GeN [Pnnm]; MACE-MPA-0 (machine-learned potential); bulk modulus B 87 GPa
Cd2Zn3S3Te2 [R3m]; MACE-MPA-0 (machine-learned potential); bulk modulus B 47 GPa
Ni4Cd3Al [I4/mmm, no. 139], on the lattice of Pd4Cd3Al; MACE-MPA-0 (machine-learned potential); bulk modulus B 50 GPa
Ba2CoPtN [P4/mmm, no. 123]; r2SCAN (remark: not the ground state; doubtful); bulk modulus B 73 GPa
HfPt2 [I4/mmm, no. 139]; PET-OMAD-S (machine-learned potential); bulk modulus B 203 GPa
PbAuF5 [P-1]; HSE06; bulk modulus B 10 GPa
PbPdPt2O6 [Cmmm, no. 65]; MACE-MPA-0 (machine-learned potential); bulk modulus B 154 GPa
V2CS [P63/mmc, no. 194]; r2SCAN; bulk modulus B 204 GPa